First-principles data

## LiVO2 (I41/amd), -2.4% uniaxial strain along [110]
GGA-PBE results
lattice parameter a: 5.765 Å
unit-cell parameter c: 8.406 Å
crystal density: 4.276 g/cc
nearest-neighbor distance averaged over all atoms: 2.000 Å
min. V–1NN distance: 1.995 Å
longest V bond length in the first coordination shell: 2.059 Å
lab value: unstrained LiVO2 (R-3m): density 4.4 g/cm³

## CaMg2Bi2 (P-3m1, trigonal), uniaxially strained by -0.5% along [1-100]
PET-OMat-S (machine-learned potential) results
minimum optical phonon frequency ω_min at the Γ point (imaginary modes negative): 52.43 cm-1